TaW2MoB4 [Pmm2, no. 25] by DFT (r2SCAN) -> Ta 5d orbital occupancy per atom 4.0, normalized first moment of the occupied Ta 5d projected density of states about E_F -4.09 eV, W 5d orbital occupancy per atom 4.9, normalized first moment of the occupied W 5d projected density of states about E_F -4.12 eV, Mo 4d orbital occupancy per atom 5.2, normalized first moment of the occupied Mo 4d projected density of states about E_F -4.01 eV
CsRbSiTe3 [C2/m, no. 12] by r²SCAN+rVV10 -> Cs 5p orbital occupancy per atom 6.0, centroid of the occupied Cs 5p PDOS (E_VBM = 0) -8.24 eV, Rb 4p orbital occupancy per atom 6.0, centroid of the occupied Rb 4p PDOS (E_VBM = 0) -10.94 eV, Si 3p orbital occupancy per atom 2.5, Te 5s orbital occupancy per atom 1.8
MgV5O10 [P1, no. 1] by r²SCAN+U -> V 3d orbital occupancy per atom 3.0, centroid of the occupied V 3d PDOS (E_VBM = 0) -3.54 eV, O 2p orbital occupancy per atom 5.0, centroid of the occupied O 2p PDOS (E_VBM = 0) -4.59 eV
La3Sb2S [Immm] by r²SCAN+rVV10 -> La 5d orbital occupancy per atom 2.0, La 4f orbital occupancy per atom 0.2, normalized first moment of the occupied La 4f projected density of states about E_F -2.03 eV, Sb 5s orbital occupancy per atom 1.5, normalized first moment of the occupied Sb 5s projected density of states about E_F -9.15 eV, Sb 5p orbital occupancy per atom 3.7
C2H9N5O7 [P-1, no. 2] by r²SCAN+rVV10 -> C 2p orbital occupancy per atom 2.5, centroid of the occupied C 2p PDOS (E_VBM = 0) -5.69 eV, H 1s orbital occupancy per atom 0.5, centroid of the occupied H 1s PDOS (E_VBM = 0) -7.54 eV, O 2p orbital occupancy per atom 4.5, centroid of the occupied O 2p PDOS (E_VBM = 0) -3.75 eV
CsScSnF6 [P3] by DFT (r2SCAN) -> Sn 5p orbital occupancy per atom 0.8, centroid of the occupied Sn 5p PDOS (E_VBM = 0) -3.29 eV, F 2p orbital occupancy per atom 5.6, centroid of the occupied F 2p PDOS (E_VBM = 0) -3.16 eV
Na3TlY2O6 [C2/m, no. 12] by DFT (r2SCAN) -> Tl 6s orbital occupancy per atom 0.9, centroid of the occupied Tl 6s PDOS (E_VBM = 0) -5.04 eV, Tl 6p orbital occupancy per atom 0.8, centroid of the occupied Tl 6p PDOS (E_VBM = 0) -2.35 eV, Y 4d orbital occupancy per atom 1.2, centroid of the occupied Y 4d PDOS (E_VBM = 0) -1.92 eV
NaSr3BiO6 [R-3c, no. 167] by DFT (r2SCAN) -> Bi 6s orbital occupancy per atom 1.0, centroid of the occupied Bi 6s PDOS (E_VBM = 0) -8.03 eV, Bi 6p orbital occupancy per atom 1.1, centroid of the occupied Bi 6p PDOS (E_VBM = 0) -3.28 eV, O 2p orbital occupancy per atom 5.2, centroid of the occupied O 2p PDOS (E_VBM = 0) -1.20 eV